Simulation summary

HgIn<sub>4</sub>Sb<sub>4</sub>S (No. 160), ε_[1-100] = +2%, uniaxial | CHGNet 0.3.0 (machine-learned potential) | mean atomic volume: 34.3 Å^3/atom
Zn<sub>3</sub>CoN (No. 123), ε_[001] = -2%, uniaxial | r²SCAN | mean lateral strain ε<sub>lat</sub>: 0.707 %
LiAgZnSiSe4 (I-4) | PBEsol (remark: doubtful) | static dielectric constant κ: 9.7
MgCaGe2P4 (I-4) | PBEsol | reciprocal of the direction-averaged inverse hole effective mass: 0.319 m0
CaTiPt2Sn (I-4m2), on the lattice of CaTiPt2Al | HISS | average DOS within approximately ±0.2 eV of the Fermi level: 0.501 states/eV per atom
Ra4SrO5 (I4/m) | r²SCAN | mean atomic volume: 22.2 Å^3/atom
MnHfBr<sub>6</sub> (No. 148) | PET-OMat-S (machine-learned potential) | Hill shear modulus: 14.52 GPa | E<sub>VRH</sub>: 34.35 GPa | single-crystal elastic constant C11: 31.85 GPa | single-crystal elastic constant C12: 4.05 GPa | single-crystal elastic constant C13: 12.47 GPa | single-crystal elastic constant C33: 48.20 GPa
Ca6Se3TeS2 (C2/m) | PET-OMAD-S (machine-learned potential) | bulk modulus K: 50 GPa